Calculated properties

Q: What does TASK give for NbPd2 (Immm) (remark: not checked against measurements)?
A: The ballistic-limit conductance per cross-sectional area, current crossing the (111) plane is 0.991 ×10¹⁵ S/m² and the orientation-averaged ballistic conductance per unit area is 0.873 ×10¹⁵ S/m².

Q: What does PBEsol give for CaGaPt (Pnma) (r2SCAN structure, axes b < a < c)?
A: The ballistic-limit conductance per cross-sectional area, current crossing the (111) plane is 0.587 ×10¹⁵ S/m².

Q: What does r²SCAN give for Ge2Nb (P6_222) (r2SCAN structure)?
A: The ballistic-limit conductance per cross-sectional area, current crossing the (0001) plane is 0.400 ×10¹⁵ S/m², the ballistic-limit conductance per cross-sectional area, current crossing the (10-10) plane is 0.409 ×10¹⁵ S/m², the ballistic-limit conductance per cross-sectional area, current crossing the (11-20) plane is 0.421 ×10¹⁵ S/m² and the ballistic-limit conductance per cross-sectional area, current crossing the (10-11) plane is 0.429 ×10¹⁵ S/m².

Q: What does LAK give for GeLuNi (Pnma) (r2SCAN structure, axes b < a < c)?
A: The ballistic-limit conductance per cross-sectional area, current crossing the (111) plane is 0.522 ×10¹⁵ S/m².

Task: estimate the HSE06 result for SiTa2 (I4/mcm) (r2SCAN structure).
Answer: ballistic-limit conductance per cross-sectional area, current crossing the (001) plane 0.506 ×10¹⁵ S/m², ballistic-limit conductance per cross-sectional area, current crossing the (100) plane 0.411 ×10¹⁵ S/m², ballistic-limit conductance per cross-sectional area, current crossing the (110) plane 0.418 ×10¹⁵ S/m², ballistic-limit conductance per cross-sectional area, current crossing the (101) plane 0.466 ×10¹⁵ S/m² and ballistic-limit conductance per cross-sectional area, current crossing the (111) plane 0.469 ×10¹⁵ S/m²

Task: estimate the r²SCAN result for Al4NiY (Cmcm) (r2SCAN structure, axes a < c < b).
Answer: ballistic-limit conductance per cross-sectional area, current crossing the (001) plane 0.487 ×10¹⁵ S/m², ballistic-limit conductance per cross-sectional area, current crossing the (100) plane 0.541 ×10¹⁵ S/m², ballistic-limit conductance per cross-sectional area, current crossing the (010) plane 0.305 ×10¹⁵ S/m², ballistic-limit conductance per cross-sectional area, current crossing the (110) plane 0.528 ×10¹⁵ S/m², ballistic-limit conductance per cross-sectional area, current crossing the (101) plane 0.531 ×10¹⁵ S/m² and ballistic-limit conductance per cross-sectional area, current crossing the (011) plane 0.457 ×10¹⁵ S/m²

Q: What does r²SCAN give for Ge3Hf5 (P6_3/mcm) (r2SCAN structure)?
A: The ballistic-limit conductance per cross-sectional area, current crossing the (0001) plane is 0.392 ×10¹⁵ S/m², the ballistic-limit conductance per cross-sectional area, current crossing the (10-10) plane is 0.254 ×10¹⁵ S/m², the ballistic-limit conductance per cross-sectional area, current crossing the (11-20) plane is 0.252 ×10¹⁵ S/m² and the ballistic-limit conductance per cross-sectional area, current crossing the (10-11) plane is 0.363 ×10¹⁵ S/m².

Q: What does LAK give for CaNi2P2 (I4/mmm) (remark: not checked against measurements)?
A: The ballistic-limit conductance per cross-sectional area, current crossing the (001) plane is 0.660 ×10¹⁵ S/m², the ballistic-limit conductance per cross-sectional area, current crossing the (100) plane is 0.575 ×10¹⁵ S/m², the ballistic-limit conductance per cross-sectional area, current crossing the (110) plane is 0.570 ×10¹⁵ S/m², the ballistic-limit conductance per cross-sectional area, current crossing the (101) plane is 0.594 ×10¹⁵ S/m², the ballistic-limit conductance per cross-sectional area, current crossing the (111) plane is 0.574 ×10¹⁵ S/m² and the orientation-averaged ballistic conductance per unit area is 0.610 ×10¹⁵ S/m².

Task: estimate the r²SCAN result for Au2Ca (Imma) (r2SCAN structure, axes a < b < c).
Answer: ballistic-limit conductance per cross-sectional area, current crossing the (001) plane 0.484 ×10¹⁵ S/m², ballistic-limit conductance per cross-sectional area, current crossing the (100) plane 0.522 ×10¹⁵ S/m², ballistic-limit conductance per cross-sectional area, current crossing the (010) plane 0.370 ×10¹⁵ S/m², ballistic-limit conductance per cross-sectional area, current crossing the (110) plane 0.515 ×10¹⁵ S/m², ballistic-limit conductance per cross-sectional area, current crossing the (101) plane 0.519 ×10¹⁵ S/m² and ballistic-limit conductance per cross-sectional area, current crossing the (011) plane 0.431 ×10¹⁵ S/m²

Q: What does LAK give for C40 VSi2 (P6222) (r2SCAN structure)?
A: The ballistic-limit conductance per cross-sectional area, current crossing the (0001) plane is 0.392 ×10¹⁵ S/m², the ballistic-limit conductance per cross-sectional area, current crossing the (10-10) plane is 0.395 ×10¹⁵ S/m², the ballistic-limit conductance per cross-sectional area, current crossing the (11-20) plane is 0.399 ×10¹⁵ S/m² and the ballistic-limit conductance per cross-sectional area, current crossing the (10-11) plane is 0.427 ×10¹⁵ S/m².

Q: What does r²SCAN give for GePtSr (P2_13) (r2SCAN structure)?
A: The ballistic-limit conductance per cross-sectional area, current crossing the (001) plane is 0.169 ×10¹⁵ S/m², the ballistic-limit conductance per cross-sectional area, current crossing the (110) plane is 0.183 ×10¹⁵ S/m² and the ballistic-limit conductance per cross-sectional area, current crossing the (111) plane is 0.190 ×10¹⁵ S/m².

Q: What does r²SCAN give for BaIr2P2 (I4/mmm) (r2SCAN structure)?
A: The ballistic-limit conductance per cross-sectional area, current crossing the (001) plane is 0.468 ×10¹⁵ S/m², the ballistic-limit conductance per cross-sectional area, current crossing the (100) plane is 0.504 ×10¹⁵ S/m², the ballistic-limit conductance per cross-sectional area, current crossing the (110) plane is 0.500 ×10¹⁵ S/m², the ballistic-limit conductance per cross-sectional area, current crossing the (101) plane is 0.506 ×10¹⁵ S/m² and the ballistic-limit conductance per cross-sectional area, current crossing the (111) plane is 0.503 ×10¹⁵ S/m².